Calculations on a palladium interstitial defect in tetragonal lead titanate with r2SCAN yield a shortest Pd–O bond length, q = +2 of 1.99 Å, a shortest Pd–O bond length, q = +1 of 2.12 Å and a shortest Pd–O bond length, q = 0 of 2.08 Å. With DD-RSH-CAM, we obtain for a substitutional palladium impurity at the zirconium site in Pb$_2$ZrTiO$_6$ (PZT 50/50) [R3m] (remark: this charge state isn't settled) a shortest Pd–O bond length, q = -3 of 1.98 Å, a Pd displacement from the ideal lattice site, charge state -3 of 1.15 Å, a shortest Pd–O bond length, q = -4 of 1.97 Å and a Pd displacement from the ideal lattice site, charge state -4 of 1.19 Å.